Simulation summary

K2BaSrO3 (space group R3m, no. 160), spin-unpolarized / r2SCAN / enthalpy of formation -2.07 eV atom⁻¹
La2SnO4 (space group C2/c, no. 15) / r2SCAN+rVV10 / enthalpy of formation -3.09 eV atom⁻¹
FeSc3O6 (space group R-3) / r2SCAN+U / enthalpy of formation -3.37 eV atom⁻¹
CsCoBr3 (space group P6_3/mmc, no. 194) / r2SCAN+rVV10 / enthalpy of formation -1.24 eV atom⁻¹
Y2BiSe (space group P6_3/mmc, no. 194) / r2SCAN / enthalpy of formation -1.54 eV atom⁻¹
CuScO (space group R3) / r2SCAN / enthalpy of formation -2.14 eV atom⁻¹
Ni2SnRuO6 (space group R3, no. 146) / r2SCAN+U+rVV10 / enthalpy of formation -1.38 eV atom⁻¹
Ag2CuSbO4 (space group P1, no. 1) / r2SCAN+rVV10 / enthalpy of formation -0.90 eV atom⁻¹